Computed values

Compound, Theory, Result
conversion of adsorbed CH3CH and adsorbed oxygen into adsorbed CH3C and adsorbed OH on Ru(10-11), rev-vdW-DF2, C-H distance in the transition state (breaking bond) 1.38 Å; H-O distance in the transition state (forming bond) 1.42 Å; magnitude of the transition state's imaginary frequency (rigid slab) 1296 cm-1; net Bader charge on the adsorbate in the transition state -1.05 e; zero-point correction to the forward barrier -0.14 eV
"H-transfer step from adsorbed CH2CHOH to the Rh(111) surface, CH2CHOH* → CH2COH* + H*", rev-vdW-DF2, C-H distance in the transition state (breaking bond) 1.48 Å; magnitude of the transition state's imaginary frequency (rigid slab) 706 cm-1; net Bader charge on the adsorbate in the transition state -0.05 e; zero-point correction to the forward barrier -0.15 eV